Simulation summary

| Compound | Space group | Theory | Ga–O nearest-neighbor distance [Å] | Po–O nearest-neighbor distance [Å] | La–O nearest-neighbor distance [Å] |
|---|---|---|---|---|---|
| LaGaPoO6 | P-31c | r²SCAN | 1.99 | 2.04 | 2.46 |